Computed values

Compound & Functional & Remark & Electron barrier [eV] & Hole barrier [eV] \\
\hline
Pm-3m VRh3(110) on Pnma CaSnO3(100) & r2SCAN+rVV10 with HSE06 band edges & this method failed a lab check: a barrier's change between two metals on one substrate & 1.07 & 3.13 \\
Er(10-11) deposited on NaAlF4(010) & r2SCAN+rVV10 with HSE06 band edges & this method failed a lab check: a barrier's change between two metals on one substrate; 4f levels left out & 1.16 & 8.13 \\